Calculated properties

formula  symmetry  case  theory  remark  result
α-quartz SiO2  P3221  F on O's site next to a vacancy of O, net spin 0 μB at charge +3 and 1 μB at charge +2, in a metastable form at charge +2  HISS  one charge is never the lowest (negative U); the pair isn't bound at some charges; an unsure charge correction; this method missed its lab check  (+3/+2) CTL above the VBM 3.95 eV; (+3/+2) CTL below the CBM 5.02 eV
4H-SiC  P63mc  S on C's site next to a vacancy of C, on the hexagonal site of C and the quasi-cubic site of C, net spin 1 μB at charge +3 and 0 μB at charge +2  DD-r²SCAN  the pair isn't bound at some charges  (+3/+2) CTL above the VBM 0.77 eV; (+3/+2) CTL below the CBM 2.73 eV
o-HfO<sub>2</sub>  Pca2<sub>1</sub>  strontium-titanium pair (Sr<sub>Hf</sub>–Ti<sub>Hf</sub>), ground-state structure at each charge state q  HSE  the pair may not be bound; its two charges lie on unlike sites or axes; not checked against measurements  (−2/−3) CTL above the VBM 4.16 eV; pressure coefficient of ε(-2/-3) − E<sub>V</sub> 23 meV/GPa; pressure derivative of the (-2/-3) level depth below the conduction-band minimum -14 meV/GPa
ordered Hf<sub>0.5</sub>Zr<sub>0.5</sub>O<sub>2</sub>  P2<sub>1</sub>  interstitial platinum atom, ordered alloy  G0W0@r²SCAN + r²SCAN relaxation energies  a lower state may be missing; spin-orbit coupling matters here, and is left out; less sure for a partly filled d or f shell; the host's gap may be too narrow; the guest may have taken a host atom's site; not converged with the cell's size; not checked against measurements  (0/−2) CTL above the VBM 3.83 eV
cubic CdTe  -  substitutional palladium impurity at the cadmium site  DD-RSH-CAM  spin-orbit coupling matters here, and is left out; less sure for a partly filled d or f shell; a charge may not be stable  (−1/−2) CTL above the VBM 1.93 eV; (−1/−2) CTL below the CBM 0.03 eV
alpha-Al<sub>2</sub>O<sub>3</sub>  -  substitutional rhenium impurity at the aluminum site, spin state with total moment 2 μB for defect charge 0 and 1 μB for defect charge -1  r²SCAN  this method missed its lab check  (0/−1) CTL above the VBM 5.29 eV; (0/−1) CTL below the CBM 1.86 eV
monoclinic ZrO<sub>2</sub>  -  magnesium-niobium pair (Mg<sub>Zr</sub>–Nb<sub>Zr</sub>), ground-state structure at each charge state q  HSE  its two charges lie on unlike sites or axes; not checked against measurements  (−1/−2) CTL above the VBM 4.29 eV; pressure coefficient of ε(-1/-2) − E<sub>V</sub> 14 meV/GPa; pressure derivative of the (-1/-2) level depth below the conduction-band minimum -18 meV/GPa